Simulation summary

We ran optB88-vdW//rev-vdW-DF2 on the reaction Rh(Cp)* → Rh(cyclo[CCHCHCHCH])* + H* on Si-terminated MnP-type RhSi(011) (axes b < a < c) precovered with 15.2 Si per nm² (1.58 nm² cell) (remark: the same calculation in rev-vdW-DF2 missed its lab check on clean surfaces' barriers; the surface itself rearranges) and found that its forward barrier E_a,fwd, referenced to the adsorbed reactant is 1.42 eV.